Computed values

Ni3Cu2Se8 in R-3m, No. 166 by r2SCAN → density 6.39 g/cm³, energy above competing phases 103 meV/atom, cohesive energy 3.41 eV/atom, states at Fermi level 0.65 per eV per atom
Ir4PrSr in F-43m, No. 216 by r2SCAN → density 14.61 g/cm³, energy above competing phases 18 meV/atom, states at Fermi level 1.11 per eV per atom